First-principles data

According to r2SCAN, Ag3Zn2Al2 intermetallic (P-1, no. 2) has a mean Ag Bader volume of 18.8 Å^3, a mean Zn Bader volume of 15.3 Å^3 and a mean Al Bader volume of 12.3 Å^3.
According to r2SCAN, LaNbPt2Sn2 intermetallic (Pmn2_1, no. 31) has an average volume per atom of 23.5 Å3/atom.
According to r2SCAN, CaNi2SiP (P4/nmm, no. 129) has a P-site Vzz of 0.40 ×10²¹ V/m² and a quadrupole asymmetry parameter for phosphorus of 0.00.
At the r2SCAN level, Sc2Al3Si2 (scandium aluminum silicide) (C2/m, no. 12) shows a modulus of rigidity of 78.0 GPa, an elastic modulus (E) of 187 GPa, a Poisson's ratio (μ) of 0.20, a density of 3.18 g/cm³, a K of 102 GPa and a universal anisotropy of 0.14.
According to r2SCAN, NiCr2Te4 (nickel chromium telluride) (Fd-3m, no. 227) has a net magnetization of 0.71 μB per atom.
At the r²SCAN+rVV10 level, TeSe5 (C2, no. 5) shows an elastic stiffness constant C44 of 25.1 GPa, an elastic stiffness constant C55 of 23.8 GPa, an elastic stiffness constant C66 of 8.8 GPa, an elastic stiffness constant C15 of 7.6 GPa, an elastic stiffness constant C25 of -8.6 GPa and an elastic stiffness constant C35 of 1.0 GPa.
According to r²SCAN+rVV10, Tl2TiI2Cl4 (I4/mmm, no. 139) has an E above hull of 15 meV per atom, a crystal binding energy relative to isolated atoms of 3.35 eV per atom, a density of 5.28 g/cm³ and a formation energy per atom including spin-orbit coupling of -1.328 eV per atom.
According to r²SCAN+rVV10, CsCuPS3 (P2_1/c, no. 14) has a valence-band hole effective mass at an angle of 20° to the reciprocal axis c* of 1.8 m₀, a hole effective mass along the b axis of 6.9 m₀ and an effective mass of holes at 20° to the a-axis of 7.2 m₀.
According to r2SCAN, Sc4MgPdAl2 intermetallic (R-3m, no. 166) has an imaginary part of the interband dielectric function at 3 eV of 9.1 and an imaginary part of the interband dielectric function at 5 eV of 9.2.
According to r²SCAN+rVV10, TlSn2Br5 (thallium tin bromide) (I4/mcm, no. 140) has a mean Bader charge on thallium atoms of 0.72 e, a mean Bader charge on tin atoms of 1.18 e and a mean Bader charge on bromine atoms of -0.62 e.
At the r2SCAN level, lithium hexafluoroantimonate (R-3, no. 148) shows a mean Bader charge on lithium atoms of 0.93 e, a mean Bader charge on antimony atoms of 3.43 e and a mean Bader charge on fluorine atoms of -0.73 e.
At the r²SCAN shifted to the HSE06 gap level, SrCaNF (R3m, no. 160) shows a direct optical absorption onset E_onset at 1 μm⁻¹ of 2.80 eV, a computed E_onset − Eg of 0.07 eV, a direct optical absorption onset E_onset at 10 μm⁻¹ of 3.49 eV, a direct absorption coefficient at 589 nm of 0.00 per μm and an ideal solar cell efficiency η (thickness L = 0.5 μm, direct absorption) of 6.7 %.
At the r2SCAN level, Ti2Ni4GaAl intermetallic (P-3m1, no. 164) shows a reflectance at 450 nm of 53 %, a reflectance at 550 nm of 56 %, a reflectance at 633 nm of 55 % and a reflectance at 650 nm of 55 %.
According to r2SCAN, Sr13Mg2 intermetallic (P-1, no. 2) has a magnetic polarization J of 0.016 T and a spin polarisation P(EF) of 31 %.
At the r²SCAN+rVV10 level, AgTa2S4 (silver tantalum sulfide) (P-3m1, no. 164) shows a partial DOS of Ag 4d states at EF per eV and Ag atom of 0.034, a partial DOS of Ta 5d states at EF per eV and Ta atom of 0.82 and a partial DOS of S 3p states at EF per eV and S atom of 0.10.
At the r2SCAN level, Mn5Fe (Cmmm) shows an E_f of 0.04 eV per atom.